DFT results

Compound, Case, Functional, Remark, Impurity segregation energy with respect to a substitutional lattice site in bulk HfO2 (negative if bound) [eV]
N on an O site at the (-111) twin boundary of monoclinic HfO2, "substituting on the most open O site, charge -1, one solute atom per 1.32 nm²", r2SCAN meta-GGA, not checked against measurements; no finite-size charge correction; the two grains differ in potential, 0.15